Simulation summary

Q: What does DFT-HSE06 give for SrCa₂SnTe₄(101̄) in P2/m, #10 (SrCaTe₂-terminated, with CaSnTe₂ beneath, from the bulk band edges)?
A: The valence band maximum below the vacuum level is 4.3 eV.

Q: What does DD-RSH-CAM give for O vacancy in Ag2W2O7 in P-1 (site 2i at 0.17 0.51 0.7) (remark: further charges may be stable)?
A: The charge-state transition level (0/2+) referenced to the VBM is 2.83 eV and the charge-state transition level (0/2+) under the CBM is 1.15 eV.